Simulation summary

marcasite-type RuSb2, Ru-site Cu, 1-in-8 replacement by r²SCAN (remark: doubtful: it includes the strain energy of another functional's geometry) → energy of substitution 1.44 eV
triclinic Ge11Si3 (space group P1), Ge-site Sb (site 6 of 11), 1-in-22 replacement by WC (remark: doubtful: it includes the strain energy of another functional's geometry) → energy of substitution 0.80 eV
cubic Co4NbTi (space group F-43m), Nb-site W, 1-in-4 replacement by GGA-PBE → energy of substitution 0.72 eV
monoclinic Ge4Si3C3 (space group Cm), Ge-site As (site 3 of 4), 1-in-12 replacement by GGA-PBEsol (remark: doubtful) → energy of substitution 1.39 eV
zinc-blende SiGe (space group F-43m), P substituting for Ge, 1 in 16 by PET-OMat-S (machine-learned potential) → energy of substitution 0.06 eV
tetragonal Cr2BaAs2 (space group I4/mmm), Cr-site Mn, 1-in-10 replacement by GGA-PBEsol (remark: not the ground state) → energy of substitution -0.44 eV
monoclinic ordered NbAs0.75P0.25 (space group Cm), P-site Sb, 1-in-6 replacement by r2SCAN+D3(BJ)-ATM (remark: doubtful: it includes the strain energy of another functional's geometry) → energy of substitution 2.34 eV
rhombohedral BiSbSe2Te (space group R3m), Te-site Br, 1-in-7 replacement by LDA (remark: doubtful: it includes the strain energy of another functional's geometry) → energy of substitution -0.33 eV
β-Ge3N4 (space group P63/m), Sb substituting for Ge, 1 in 12 by LDA (remark: doubtful: it includes the strain energy of another functional's geometry) → energy of substitution 3.49 eV
ZnGeN2 (space group R3m), S substituting for N (next to 3 Ge and 1 Zn), 1 in 14 by GGA-PBE → energy of substitution 0.71 eV
TiTaC2 (space group R-3m), P substituting for C, 1 in 14 by GGA-PBE → energy of substitution 1.45 eV
tetragonal Ge2CO2 (space group I-4m2), O-site N, at a (001) biaxial strain of -0.5% (ordered structure's axes), site fraction 1/10 by LDA (remark: doubtful: it includes the strain energy of another functional's geometry) → energy of substitution 4.03 eV
monoclinic Hf5C2N3 (space group C2/m), N-site O (site 1 of 2), 1-in-9 replacement by MACE-MPA-0 (machine-learned potential) → energy of substitution -1.50 eV
cubic ReCs2Cl6 (space group Fm-3m), Re-site Ga, 1-in-4 replacement by GGA-PBEsol → energy of substitution -1.37 eV
trigonal In3NAs2 (space group P3m1), N-site C, 1-in-4 replacement by revTPSS (remark: doubtful: it includes the strain energy of another functional's geometry) → energy of substitution 1.43 eV
orthorhombic Ni2CoS4 (space group Fddd), Co-site Al, 1-in-4 replacement by GGA-PBEsol → energy of substitution -0.21 eV
rhombohedral ordered Ge0.2Si0.8 (space group R-3m), Si-site Sb (site 3 of 4), 1-in-32 replacement by r²SCAN → energy of substitution 1.08 eV
gray antimony (Sb), Pb at a substitutional site, 1-in-32 replacement by TPSS (remark: doubtful: it includes the strain energy of another functional's geometry) → energy of substitution 0.14 eV
trigonal ordered MoSe0.25Te1.75 (space group P3m1), Te-site As (site 3 of 7), 1-in-21 replacement by PET-OMat-S (machine-learned potential) (remark: doubtful: it includes the strain energy of another functional's geometry) → energy of substitution 0.60 eV
cubic ordered InAs0.25P0.75 (space group P-43m), P-site Sn, 1-in-12 replacement by r²SCAN → energy of substitution 1.82 eV
trigonal Zn3Cd3S5Te (space group P3m1), Zn-site Ga (site 1 of 3), 1-in-9 replacement by GGA-PBE (remark: doubtful: it includes the strain energy of another functional's geometry) → energy of substitution 1.09 eV
Si2CGe (space group P3m1), As substituting for C, 1 in 9 by PET-MAD-S 1.6 (machine-learned potential) → energy of substitution -0.58 eV
trigonal SnPb2Br2I4 (space group P3m1), Br-site Cl (next to 3 Pb), 1-in-8 replacement by PET-OMat-S+D3(BJ) (machine-learned potential) → energy of substitution -0.32 eV
HfO2 (space group P42/nmc), F substituting for O, 1 in 16 by GGA-PBEsol → energy of substitution 2.22 eV